Calculated properties

r2SCAN meta-GGA predicts that the point defect Al_Sc in Ru2BiScO6 (R3) (1 in every 4 substituted) has a cell length a of 5.413 Å, a cell parameter along the c axis of 13.83 Å, a doped-site bond distance d_avg, averaged over the 6 nearest neighbours of 1.966 Å and a volume change per atom of -1.008 %.
r2SCAN meta-GGA predicts that the (010) surface of In2AlSb3 (Cm) (11.5 Å film) (remark: doubtful: it includes the strain energy of another functional's geometry) has a surface energy σ of 0.33 J/m2.
r2SCAN meta-GGA predicts that ScRuC2 (P4/nmm) has an atomic volume of 11.7 Å³/atom.
DFT-LDA gives Sb substituting for Te in Pb2SeTe (Pmmn) (1 in 8) (remark: doubtful: it includes the strain energy of another functional's geometry) a substitution energy E_sub of 1.01 eV.